DFT results

TaNbWRu (F-43m) was studied in DFT (PBEsol), where its ν (Hill average) equals 0.302, its v_L (polycrystal) equals 5.397 km/s, its v_t (polycrystal) equals 2.874 km/s and its elastic-constant Debye temperature T_D equals 379.7 K.